We ran GGA-PBEsol on a neutral barium self-interstitial in ordered Ba<sub>0.25</sub>Sr<sub>0.75</sub> in Fm-3m, #225 (32-atom cell, Ba-rich) and found that its formation energy is 1.46 eV.

We ran revPBE on the (11-20) surface of ordered GaP<sub>0.5</sub>As<sub>0.5</sub> in P3m1, #156 (5.9 Å film) and found that its electron affinity is 4.34 eV.

We ran GGA-PBEsol on the (11-20) surface of magnesium rhenium nitride (MgReN<sub>2</sub>) in P6<sub>3</sub>/mmc, #194 (5.8 Å film) and found that its calculated band gap is 0.00 eV.

We ran GGA-PBE on BaScAlB<sub>2</sub>O<sub>7</sub> in R3, #146 and found that its volume is 16.5 Å³/atom.

When cadmium on the gallium site in chalcopyrite copper gallium selenide in I-42d, #122 (1 in 8) is calculated with MACE-MPA-0 (machine-learned potential), the substitution energy is 0.39 eV.

We ran MACE-MPA-0 (machine-learned potential) on Co2FeAl in P4/mmm and found that its shear modulus (Hill average) is 108.0 GPa, its Young's modulus (Hill average) is 271.1 GPa, its elastic constant C11 is 294.4 GPa, its elastic constant C12 is 136.3 GPa, its elastic constant C13 is 135.4 GPa and its elastic constant C33 is 260.0 GPa.

When ScAlN2 in R-3m is calculated with GGA-PBEsol, the calculated band gap is 0.65 eV.

When the (10-10) surface of In<sub>3</sub>Al<sub>3</sub>SbP<sub>2</sub>As<sub>3</sub> in P31m, #157 (18.6 Å film) is calculated with GGA-PBEsol, the surface energy is 0.59 J/m2.